Simulation summary

crystal & symmetry & method & density of states within about 0.2 eV of the Fermi level [states/eV per atom] \\
\hline
Ca5PdAg4 & P4/mmm, no. 123 & HISS & 0.496 \\